First-principles data

| formula | symmetry | functional | average volume per atom [Å^3/atom] |
|---|---|---|---|
| FeRhIn6 | Pmn21, no. 31 | PBEsol | 21.1 |